DFT results

diffusion of the Co vacancy in bulk B20 CoSi; RPBE+D4 (remark: the same calculation in r2SCAN missed its lab check; the saddle's electronic state is unsure); migration energy: 3.46 eV